First-principles data

Zn₂SnO₄ (zinc orthostannate) (No. 121); vdW-DF; volume: 15.1 Å3/atom
Hg2Zn3SSe4 (R3m), +2.4% biaxial strain in the (11-20) plane; DFT (r2SCAN); lowest zone-center optical phonon frequency (negative if imaginary): 19.00 cm^-1
Zn₄Cd₂SOTe₄ (No. 5); DFT (r2SCAN); lattice parameter a: 5.941 Å; unit-cell parameter b: 17.30 Å; unit-cell parameter c: 5.936 Å; crystal density: 5.688 g/cm3; average nearest-neighbor distance ⟨dNN⟩: 2.407 Å; β angle of the conventional unit cell: 91.14 °
FeLiF₄ (No. 65), +1.6% uniaxial strain along [100], other dimensions held; r2SCANh; largest local spin magnetic moment μ_spin: 4.199 μB; E(ε) − E(0): 1.519 meV per atom; uniaxial normal stress (compression negative): 2.787 GPa
NbTaV₂C₄ (No. 25); MACE-MPA-0 (machine-learned potential) (remark: without LO-TO splitting); ω_max(Γ): 643 cm^-1
InPdTiZr (No. 99); rSCAN; theoretical VBM–CBM gap: 0.00 eV
Sn₄CuCo (No. 123); DFT-PBEsol; compression modulus: 89 GPa
Ni₂BaSi₂N (No. 139); vdW-DF3-opt2; elastic stiffness c33: 234.8 GPa; elastic stiffness c44: 56.64 GPa; VRH Poisson's ratio: 0.313; longitudinal acoustic velocity (polycrystalline average): 5.777 km/s; transverse sound velocity vt of the polycrystalline aggregate: 3.016 km/s; elastic-constant Debye temperature TD: 402.5 K
In₃RhIr₂Mg₃ (No. 189); SevenNet-l3i5 (machine-learned potential); compression modulus: 110 GPa
WZrHf₂N₄ (No. 25); DFT-PBEsol; lowest zone-center optical phonon frequency (negative if imaginary): 106.9 cm^-1; total EPC strength λ: 0.448; electron mean free path (EMFP) at 300 K: 4.894 nm
Nb2Ti2CN3 (Pm); SevenNet-l3i5 (machine-learned potential); compression modulus: 270 GPa
Ta₆C₅ (No. 12), -2% biaxial strain in the (001) plane; DFT (r2SCAN); lattice parameter a: 5.336 Å; unit-cell parameter b: 9.254 Å; unit-cell parameter c: 5.502 Å; crystal density: 14.82 g/cm3; average nearest-neighbor distance ⟨dNN⟩: 2.146 Å; shortest C nearest-neighbour distance: 2.128 Å
Hf₂FeLiO₆ (No. 146); DFT (r2SCAN); volume: 11.4 Å3/atom
Ag3PS4 (Pmn21), +1% biaxial strain in the (001) plane; DFT (r2SCAN) (remark: without LO-TO splitting); ω_max(Γ): 530 cm^-1
AgLi₃Ge₂O₆ (No. 4); DFT-PBEsol; compression modulus: 72 GPa
Ta4ZrVN6 (P-6); hybrid DFT (HSE06); volume: 11.1 Å3/atom
SnCl₃Br (No. 31), at 4.5 GPa; HSE06+D3; theoretical minimum vertical band gap: 3.962 eV
cubic gallium nitride, at 8 GPa; GLLB-SC; theoretical VBM–CBM gap: 3.29 eV; vs expt.: GaN (zincblende, F-43m) at ambient pressure: band gap 3.3 eV (0 K, direct)
RuSr₂H₆ (No. 225); DFT (r2SCAN); theoretical VBM–CBM gap: 2.57 eV
YRhNi2 (C2/m); r2SCAN+rVV10; volume: 14.7 Å3/atom
BS (boron monosulfide) (No. 42); HSE06+D3; lattice parameter a: 3.014 Å; unit-cell parameter b: 14.16 Å; unit-cell parameter c: 5.216 Å; crystal density: 2.557 g/cm3; average nearest-neighbor distance ⟨dNN⟩: 1.826 Å
Ba2SrO3 (Immm), +3% uniaxial strain along [010], other dimensions held; SevenNet-0 (machine-learned potential); E(ε) − E(0): 5.760 meV per atom; uniaxial normal stress (compression negative): 2.829 GPa
InAu₆Mg (No. 187); OFR2; volume: 17.5 Å3/atom
Al₂Rh₆B (No. 225); PET-MAD-S 1.6 (machine-learned potential) (remark: without LO-TO splitting); ω_max(Γ): 714 cm^-1
Al₂ZnCu₄Ti (No. 123); MACE-MPA-0 (machine-learned potential); lowest zone-center optical phonon frequency (negative if imaginary): 80.13 cm^-1
Zn2GeSiP4 (I-42m); DFT (r2SCAN); heat of formation: -0.31 eV atom⁻¹
AlIn₃As₂Sb₂ (No. 35), -1% uniaxial strain along [010]; SevenNet-l3i5 (machine-learned potential); E(ε) − E(0): 0.533 meV per atom; uniaxial normal stress (compression negative): -0.544 GPa
ZnRhIr₂ (No. 25); WC; density of states within about 0.2 eV of the Fermi energy: 0.886 states/eV per atom; average vF: 3.371 10⁵ m/s
HgZn4Te5 (R3m), +1.5% uniaxial strain along [1-100]; DFT-PBEsol (remark: without LO-TO splitting); ω_max(Γ): 194 cm^-1
CaCs₂H₂F₂ (No. 139); PET-MAD-S 1.6+D3(BJ) (machine-learned potential); volume: 22.2 Å3/atom
BaAgZn2Ga (Imm2), at 3 GPa; DFT (LDA); theoretical VBM–CBM gap: 0.00 eV
GaRu₂W (No. 123); DFT (r2SCAN); lattice parameter a: 2.985 Å; unit-cell parameter c: 6.312 Å; crystal density: 13.46 g/cm3; average nearest-neighbor distance ⟨dNN⟩: 2.615 Å